ordered PbSe0.8Te0.2 (C2/m) (+0.75% [001] uniaxial strain) was studied in HISS, where its calculated E_gap equals 0.90 eV.